First-principles data

We ran DFT (PBEsol) on Ti3Pt2Si (titanium platinum silicide) (P4/mmm) (same cell size and shape as Ti3Pt2Ga) and found that its lowest optical phonon at the zone centre (negative if imaginary) is 63.68 cm⁻¹. We ran MACE-MPA-0 (machine-learned potential) on the Pd-Au compound PdAu7 (Fm-3m) and found that its lowest optical phonon at the zone centre (negative if imaginary) is 54.94 cm⁻¹. We ran r2SCAN meta-GGA on the Cr-Pt compound CrPt2 (Immm) (remark: not the ground state; doubtful) and found that its lowest optical phonon at the zone centre (negative if imaginary) is 107.8 cm⁻¹. We ran DFT (PBEsol) on AgBS2 (C2/m) (same cell size and shape as AgBSe2) and found that its lowest optical phonon at the zone centre (negative if imaginary) is 48.99 cm⁻¹. We ran DFT (PBEsol) on HfNi2P2 (hafnium nickel phosphide) (P-3m1) and found that its lowest optical phonon at the zone centre (negative if imaginary) is 143.6 cm⁻¹, its resistivity from phonons at 300 K (in the basal plane) is 20.91 μΩ cm, its resistivity from phonons at 300 K (along c) is 19.00 μΩ cm, its electron-phonon coupling constant λ is 0.491 and its electrons' mean free path at 300 K is 4.559 nm. We ran DFT (PBEsol) on CaZnGe (F-43m) and found that its lowest optical phonon at the zone centre (negative if imaginary) is 169.5 cm⁻¹. We ran PET-OMAD-S (machine-learned potential) on YZrGe (P4/nmm) and found that its lowest optical phonon at the zone centre (negative if imaginary) is 102.8 cm⁻¹. We ran DFT-LDA on CsSrH2F (P4/mmm) and found that its lowest optical phonon at the zone centre (negative if imaginary) is 17.99 cm⁻¹, its mean electronic relative permittivity is 3.182, its long-wavelength refractive index (mean over directions) is 1.784 and its birefringence (extraordinary less ordinary index) is -0.012. We ran r2SCAN meta-GGA on hexagonal WSi2 (P6222) (uniaxial [1-100] strain of +1%) and found that its lowest optical phonon at the zone centre (negative if imaginary) is 158.9 cm⁻¹. We ran PET-OMat-S (machine-learned potential) on Ba2Eu2InGa3Al4 (I4mm) and found that its lowest optical phonon at the zone centre (negative if imaginary) is 52.50 cm⁻¹. When the Sr-Ru-Ga compound Sr2RuGa (R3m) (ε_biax = -0.75% in the (0001) plane) is calculated with HSE06 hybrid DFT, the lowest optical phonon at the zone centre (negative if imaginary) is 70.87 cm⁻¹. We ran MACE-MPA-0 (machine-learned potential) on Fe3PbSb2 (iron lead antimonide) (P-6m2) and found that its lowest optical phonon at the zone centre (negative if imaginary) is 64.14 cm⁻¹. We ran SevenNet-0 (machine-learned potential) on Ag2MgSiO4 (I-42m) and found that its lowest optical phonon at the zone centre (negative if imaginary) is 33.97 cm⁻¹. We ran DFT (PBEsol) on Ti2Zr4N3 (titanium zirconium nitride) (Cm) and found that its lowest optical phonon at the zone centre (negative if imaginary) is 123.2 cm⁻¹, its electron-phonon coupling constant λ is 0.501 and its electrons' mean free path at 300 K is 2.101 nm. We ran r2SCAN meta-GGA on the Li-V-Co-Al compound LiVCoAl (F-43m) (ε_biax = +1.2% in the (001) plane) and found that its lowest optical phonon at the zone centre (negative if imaginary) is 230.3 cm⁻¹. When Zr2Se (zirconium selenide) (P-3m1) (same cell size and shape as Zr2S) is calculated with DFT (PBEsol), the lowest optical phonon at the zone centre (negative if imaginary) is 150.9 cm⁻¹. We ran DFT (PBEsol) on ZnMoN2 (P63mc) and found that its lowest optical phonon at the zone centre (negative if imaginary) is 57.48 cm⁻¹. We ran HSE06 hybrid DFT on TiHfGaAl (Pmmm) and found that its lowest optical phonon at the zone centre (negative if imaginary) is 143.0 cm⁻¹. We ran r2SCAN meta-GGA on double perovskite Ba2ScTaO6 (Fm-3m) and found that its lowest optical phonon at the zone centre (negative if imaginary) is 113.1 cm⁻¹, its mean electronic relative permittivity is 4.552, its long-wavelength refractive index (mean over directions) is 2.134 and its birefringence (extraordinary less ordinary index) is 0.000. We ran DFT (PBEsol) on HgSc4As4Se (R3m) (uniaxial [11-20] strain of -1.5%) and found that its lowest optical phonon at the zone centre (negative if imaginary) is 10.92 cm⁻¹. When Na2YAsO4 (P2/m) is calculated with HSE06 hybrid DFT, the lowest optical phonon at the zone centre (negative if imaginary) is -336.2 cm⁻¹. We ran PET-OMAD-S (machine-learned potential) on Ge4Si3C (P3m1) and found that its lowest optical phonon at the zone centre (negative if imaginary) is 59.11 cm⁻¹. We ran r2SCAN meta-GGA on Rb3LuCl6 (rubidium lutetium chloride) (R-3) and found that its lowest optical phonon at the zone centre (negative if imaginary) is 47.63 cm⁻¹. When InSiS3 (P-31m) is calculated with HSE06+D3, the lowest optical phonon at the zone centre (negative if imaginary) is 55.62 cm⁻¹.